With DFT-r2SCAN, we obtain for Ta2VCN2 in Pm an average of the 6 shortest interatomic distances from the V site of 2.099 Å.